Simulation summary

Within r2SCAN with semicore states, an O atom (bonded to 3 In at 2.06 to 2.13 Å) in In-Zn-O in the amorphous phase (In:Zn at. ratio 2:1) (quenched structure 8, no defects) (remark: such values missed their lab check; a learned potential made the glass) is found to have a ¹⁷O NMR quadrupolar coupling parameter C_Q of 3.82 MHz.